Computed values

Q: What does mBEEF give for SnHfS4 (P2/m) (remark: doubtful: it includes the strain energy of another functional's geometry)?
A: The ΔH_mix relative to HfS2 (P-3m1) and SnS2 (P-3m1) is 56.32 meV per atom.